First-principles data

crystal & symmetry & measured & functional & result \\
\hline
CsBiMgTeO6 & P312 & - & r2SCAN+rVV10 & calculated density 5.09 g/cm3; energy relative to competing phases 111 meV per atom; atomisation energy per atom 4.13 eV/atom \\
Sr$_{15}$Ti$_{16}$GeO$_{48}$ & Fmm2 & - & r2SCAN & calculated density 5.06 g/cm3; energy relative to competing phases 13 meV per atom; atomisation energy per atom 6.41 eV/atom \\
Y$_5$Th$_3$O$_{13}$ & R$\bar{3}$ & - & BEEF-vdW & calculated density 6.80 g/cm3; energy relative to competing phases 88 meV per atom; DOS at E$_F$ 0.23 per eV per atom \\
AgCu$_3$O$_4$ & Pmmm & - & r2SCAN & calculated density 6.35 g/cm3; energy relative to competing phases 30 meV per atom; atomisation energy per atom 3.85 eV/atom; DOS at E$_F$ 0.35 per eV per atom \\
La$_5$IrS$_4$ & I4/m & - & r2SCAN & calculated density 6.43 g/cm3; energy relative to competing phases 16 meV per atom; atomisation energy per atom 5.95 eV/atom; DOS at E$_F$ 0.89 per eV per atom \\
Nb3Os2Ir3 & P42/n & - & r2SCAN & calculated density 16.67 g/cm3; atomisation energy per atom 7.49 eV/atom; DOS at E$_F$ 0.73 per eV per atom \\
Li$_4$BiTa$_2$SbO$_{12}$ & Pc & - & r2SCAN+rVV10 & calculated density 7.16 g/cm3; energy relative to competing phases 18 meV per atom; atomisation energy per atom 5.41 eV/atom \\
Co$_2$Pt$_3$ & I4/mmm & - & r2SCAN & calculated density 16.98 g/cm3; energy relative to competing phases 3 meV per atom; atomisation energy per atom 5.44 eV/atom; DOS at E$_F$ 0.68 per eV per atom \\
Ag$_3$Mg$_4$In$_2$AlS$_{10}$ & C2 & - & r2SCAN & calculated density 3.59 g/cm3; energy relative to competing phases 25 meV per atom; atomisation energy per atom 3.72 eV/atom \\
AlZr$_3$Ti$_5$WO$_{20}$ & P$\bar{1}$ & - & r2SCAN & calculated density 5.50 g/cm3; energy relative to competing phases 21 meV per atom; atomisation energy per atom 6.94 eV/atom \\
GdBO$_3$ & R$\bar{3}$c & - & r2SCAN & calculated density 5.78 g/cm3; energy relative to competing phases 43 meV per atom; atomisation energy per atom 7.01 eV/atom \\
Mo$_6$Cu$_3$Zn$_2$Al$_{13}$ & Pmmm & - & r2SCAN & calculated density 5.99 g/cm3; energy relative to competing phases 80 meV per atom; atomisation energy per atom 4.21 eV/atom; DOS at E$_F$ 0.32 per eV per atom \\
ordered Mg$_{1.5}$Hg$_{0.5}$Pt$_3$Ga & P4/mmm & - & r2SCAN & calculated density 14.19 g/cm3; energy relative to competing phases 22 meV per atom; atomisation energy per atom 4.51 eV/atom; DOS at E$_F$ 0.19 per eV per atom \\
CuNbF8 & Cmmm & - & r2SCAN+rVV10 & calculated density 4.25 g/cm3; atomisation energy per atom 4.35 eV/atom \\
ZnNb$_{35}$O$_{36}$ & Pmmm & - & r2SCAN & calculated density 7.19 g/cm3; energy relative to competing phases 28 meV per atom; atomisation energy per atom 6.75 eV/atom; DOS at E$_F$ 0.36 per eV per atom \\
LaY3N4 & P4/nmm & - & PBEsol & calculated density 6.25 g/cm3; energy relative to competing phases 34 meV per atom; DOS at E$_F$ 0.03 per eV per atom \\
LiCaLuMg3N4 & Pm & - & r2SCAN & calculated density 4.76 g/cm3; energy relative to competing phases 44 meV per atom; atomisation energy per atom 4.32 eV/atom \\
Bi1 Fe1 O15 Pb4 Ti4 & Cmm2 & - & r2SCAN+U & calculated density 7.58 g/cm3; energy relative to competing phases 6 meV per atom \\
MoPt$_3$ & C2/m & - & r2SCAN & calculated density 18.62 g/cm3; energy relative to competing phases 0 meV per atom; atomisation energy per atom 5.99 eV/atom; DOS at E$_F$ 0.56 per eV per atom \\
T12-Si & - & Si (Fd-3m): cohesive energy = 109 kcal/mol, or 4.73 eV per atom (298 K); Si (cubic, Fd-3m): density = 2.33 g/cm³ (298 K) & r2SCAN & calculated density 2.24 g/cm3; atomisation energy per atom 4.61 eV/atom \\
ScGaB & P$\bar{3}$m1 & - & r2SCAN & calculated density 4.74 g/cm3; energy relative to competing phases 212 meV per atom; atomisation energy per atom 4.90 eV/atom; DOS at E$_F$ 0.55 per eV per atom \\
Pb2Ni2O7 & Fd-3m & - & r2SCAN & calculated density 8.87 g/cm3; energy relative to competing phases 69 meV per atom; atomisation energy per atom 4.11 eV/atom; DOS at E$_F$ 0.19 per eV per atom \\
Hf$_4$SbN$_4$Te & P$\bar{3}$m1 & - & r2SCAN & calculated density 10.34 g/cm3; energy relative to competing phases 42 meV per atom; atomisation energy per atom 6.49 eV/atom; DOS at E$_F$ 0.15 per eV per atom \\
PtSO$_4$ & Im$\bar{3}$m & - & r2SCAN & calculated density 3.94 g/cm3; energy relative to competing phases 121 meV per atom; atomisation energy per atom 4.20 eV/atom \\
Rb$_3$VSe$_4$ & Pnma & - & r2SCAN+rVV10 & calculated density 3.91 g/cm3; energy relative to competing phases -66 meV per atom; atomisation energy per atom 3.55 eV/atom \\
Li$_2$MoO$_4$ & I$\bar{4}$2d & Li2MoO4 (R-3): density = 3.03 g/cm³ (single crystal) & r2SCAN+U & calculated density 3.31 g/cm3; energy relative to competing phases 17 meV per atom \\
Li$_{11}$Ti$_{24}$N$_{36}$ & Pmmm & - & r2SCAN & calculated density 4.30 g/cm3; energy relative to competing phases 32 meV per atom; atomisation energy per atom 5.84 eV/atom; DOS at E$_F$ 0.10 per eV per atom \\
ZnFe$_3$Ga$_{28}$N$_{32}$ & P3m1 & - & PBEsol & calculated density 6.00 g/cm3; energy relative to competing phases 90 meV per atom; DOS at E$_F$ 0.13 per eV per atom \\
Pt6InGa5 & P-62m & - & r2SCAN & calculated density 13.03 g/cm3; energy relative to competing phases 12 meV per atom; atomisation energy per atom 4.91 eV/atom; DOS at E$_F$ 0.23 per eV per atom \\
CaNi$_4$Ga & Cmmm & - & r2SCAN & calculated density 6.87 g/cm3; energy relative to competing phases -14 meV per atom; atomisation energy per atom 4.21 eV/atom; DOS at E$_F$ 0.66 per eV per atom \\
KSr$_2$Ti$_3$ON$_5$ & P4/nmm & - & r2SCAN & calculated density 4.21 g/cm3; energy relative to competing phases -30 meV per atom; atomisation energy per atom 5.55 eV/atom \\
NaSrAlH$_2$F$_4$ & P3 & - & r2SCAN+rVV10 & calculated density 3.25 g/cm3; energy relative to competing phases 36 meV per atom; atomisation energy per atom 4.37 eV/atom \\